1. CaS(100) (Fm$\bar{3}$m) covered by AlP(110) (F$\bar{4}$3m): r2SCAN+rVV10 with HSE06 band edges valence offset (film less substrate) 0.361 eV, conduction offset (film less substrate) -0.769 eV
2. BiVO$_4$(11$\bar{1}$) (C2/c) covered by C(100) (Fd$\bar{3}$m), coincidence cell 3: r2SCAN+rVV10 with HSE06 band edges valence offset (film less substrate) 1.27 eV, conduction offset (film less substrate) 3.44 eV
3. ScAl$_3$N$_4$(010) (Cm) [wurtzite (11-20)] covered by GeSb$_2$Te$_4$(0001) (R$\bar{3}$m): r2SCAN+rVV10 with HSE06 band edges valence offset (film less substrate) 1.40 eV, conduction offset (film less substrate) -3.42 eV
4. P-3m1 Pr2O3(0001) on I4/mmm Ca4As2O(001): r2SCAN+rVV10 with HSE06 band edges (remark: 4f levels left out) valence offset (film less substrate) -2.84 eV, conduction offset (film less substrate) 0.496 eV
5. Fddd InOF(101) on R-3m KDyS2(10-14): r2SCAN+rVV10 with HSE06 band edges (remark: 4f levels left out) valence offset (film less substrate) -2.40 eV, conduction offset (film less substrate) -2.42 eV
6. Ca$_4$Sb$_2$O(001) (I4/mmm) covered by BeTe(110) (F$\bar{4}$3m): r2SCAN+rVV10 with HSE06 band edges valence offset (film less substrate) -1.46 eV, conduction offset (film less substrate) -0.438 eV
7. GeO$_2$(100) (P4$_2$/mnm) covered by Se(10$\bar{1}$0) (P3$_1$21), coincidence cell 2: r2SCAN+rVV10 with HSE06 band edges valence offset (film less substrate) 3.65 eV, conduction offset (film less substrate) 1.48 eV
8. R-3 ZnTiO3(0001) on P63/mmc BaAgP(0001): r2SCAN+rVV10 with HSE06 band edges valence offset (film less substrate) -4.30 eV, conduction offset (film less substrate) -0.272 eV
9. BN(100) (F$\bar{4}$3m) covered by Li$_3$NbO$_4$(100) (I$\bar{4}$3m): r2SCAN+rVV10 with HSE06 band edges valence offset (film less substrate) -2.76 eV, conduction offset (film less substrate) -3.06 eV
10. I4/mcm RbN3(112) on C2/m Ga2O3(100): r2SCAN+rVV10 with HSE06 band edges valence offset (film less substrate) 0.805 eV, conduction offset (film less substrate) 2.20 eV
11. K$_2$SO$_4$(100) (Pnma) covered by InGaO$_3$(0001) (P6$_3$/mmc): r2SCAN+rVV10 with HSE06 band edges valence offset (film less substrate) -0.299 eV, conduction offset (film less substrate) -4.58 eV
12. P63/mmc BN(0001) on P42/mnm TiO2(110): r2SCAN+rVV10 with HSE06 band edges valence offset (film less substrate) 1.67 eV, conduction offset (film less substrate) 3.81 eV